Calculated properties

PBEsol gives a (11-20)-oriented NiAs-type niobium(II) sulfide surface (6.5 Å thick layer) a vacuum work function of 3.98 eV. r²SCAN+SOC predicts that the (001) surface of Y2Ge3 (space group Immm) (12.5 Å film) has a vacuum work function of 2.17 eV. PBEsol predicts that the (110) surface of HfTa3Si2 (space group Fmm2) (6.6 Å film) has a vacuum work function of 4.02 eV. r²SCAN predicts that a (110)-cut slab of AuCuInY (~10 Å thick) has a vacuum work function of 3.85 eV. PBEsol gives a (100)-oriented Ni2PtW surface (space group I-4m2, No. 119) (5.5 Å thick layer) a vacuum work function of 5.09 eV. v2-sregTM gives a (110)-oriented Ag8Au surface (space group I4/mmm, No. 139) (18.2 Å thick layer) a vacuum work function of 4.33 eV. rVV10 predicts that a (110)-oriented B2 uranium monoantimonide surface (7.8 Å thick layer) has a vacuum work function of 3.99 eV. r²SCAN gives a (100)-oriented Cu8Pd surface (space group I4/mmm, No. 139) (3.8 Å thick layer) (remark: doubtful: the k-mesh, or the interpolation on it, may be too coarse) a vacuum work function of 4.42 eV. r²SCAN+SOC predicts that a (110)-oriented InMgRhZr surface (space group F-43m, No. 216) (7.0 Å thick layer) has a vacuum work function of 3.87 eV. PBEsol predicts that the (10-10) surface of Mo2C (space group P-31m) (4.5 Å film) has a vacuum work function of 4.29 eV. Experiment gives Mo2C (phase not stated) a work function of 4.74 eV. optPBE-vdW gives a (101)-oriented TiY8 surface (space group I4/mmm, No. 139) (8.8 Å thick layer) a vacuum work function of 3.04 eV. PBEsol gives a 2D sheet of GdTe3 (gadolinium tritelluride) (remark: doubtful) a vacuum work function of 4.81 eV. rVV10 gives a 2D sheet of Se8TaZr3 (space group R-3m, No. 166) (2-layer-thick film) a vacuum work function of 5.16 eV. TM gives a (001)-oriented monoclinic Co2NiSe4 surface (5.3 Å thick layer) a vacuum work function of 4.95 eV. HSE06 predicts that a (100)-oriented AgAl4Co2Ni surface (space group Cmmm, No. 65) (15.1 Å thick layer) has a vacuum work function of 3.92 eV. r²SCAN+SOC predicts that a (110)-oriented MoPdV2 surface (space group P4/mmm, No. 123) (6.5 Å thick layer) has a vacuum work function of 4.63 eV.